{"compound": "zinc-blende SiGe", "space_group": "F-43m", "system": "vacancy of Si next to interstitial H, an ordered alloy, charge 0, spin 1/2, about Cs symmetry, nucleus: Ge with 4 Si at 2.40 to 2.41 Å, 3.96 Å from the atom with the most spin, mean of 2 alike", "method": "DD-PBE0 on HSE06 geometries", "remark": "the isotropic part lacks core polarization", "isotropic ⁷³Ge hyperfine constant [MHz]": -10.3, "⁷³Ge anisotropic hf coupling A_aniso (A∥ = A_iso + 2A_aniso) [MHz]": -2.19}
{"compound": "diamond-cubic Ge", "system": "V_Ge, at the measured lattice, charge -2, spin 1, about C3v symmetry, nucleus: Ge with 4 Ge at 2.45 to 2.51 Å, 2.51 Å from the atom with the most spin, mean of 6 alike", "method": "r²SCAN on HSE06 geometries", "remark": "the ground state is unsure; probably depends on the cell's size; sensitive to the k-mesh; rough, as it's sensitive to the k-mesh; the isotropic part lacks core polarization", "isotropic ⁷³Ge hyperfine constant [MHz]": -7.65, "⁷³Ge anisotropic hf coupling A_aniso (A∥ = A_iso + 2A_aniso) [MHz]": -1.44}
{"compound": "rutile GeO2", "space_group": "P42/mnm", "system": "vacancy of Ge, charge -2, spin 1, about Ci symmetry, nucleus: Ge with 6 O at 1.74 to 1.96 Å, 1.9 Å from the atom with the most spin, mean of 2 alike", "method": "DFT-HSE06", "remark": "the isotropic part lacks core polarization", "isotropic ⁷³Ge hyperfine constant [MHz]": 5.47, "⁷³Ge anisotropic hf coupling A_aniso (A∥ = A_iso + 2A_aniso) [MHz]": 0.14}